| Compound | Symmetry | Functional | Remark | Magnetic moment [μB/atom] |
|---|---|---|---|---|
| monoclinic MnIr₅ | P2/m, #10 | r2SCAN | - | 0.00 |
| monoclinic GdCuS₂ | P2₁/c, #14 | HSE06 | the magnetic order is undecided | 0.00 |